Simulation summary

ZnTe (space group F-43m), Cr on Zn's site, in the growth that favours it most | r²SCAN+rVV10 with HSE06 band edges (remark: further charges may be stable) | formation energy at the VBM for charge state +2 1.02 eV | formation energy at the VBM for charge state +1 0.52 eV | formation energy at the VBM for charge state 0 0.91 eV | formation energy at the VBM for charge state -1 2.15 eV
AgCu3O2 (space group R-3m), Cu on the Ag site, Δμ at the growth limit of lowest defect ΔH_f | r²SCAN with HSE06 band edges (remark: Its formation energy is below zero at every Fermi level, so either the crystal takes up this defect in bulk, or a competing phase that would limit it isn't listed) | formation energy at the VBM for charge state 0 -0.12 eV